Within r²SCAN+SOC, a neutral Ti-on-Ge antisite in Ti6Ge2Si (P31m) (54-atom cell) is found to have an electronic DOS in a window of about ±0.4 eV centered on the Fermi energy of 0.671 states/eV per atom.
An antimony-on-selenium substitution (site 2 of 4) in hexagonal Ta<sub>2</sub>WMoSe<sub>8</sub> (P-6m2, No. 187) (site fraction 1/32) was studied in r²SCAN+D3(BJ), where its lattice constant a equals 3.382 Å, its lattice parameter c equals 25.95 Å, its mean distance between the dopant and its 3 nearest neighbours equals 2.747 Å and its ΔV/V (per-atom volumes) equals 0.503 %.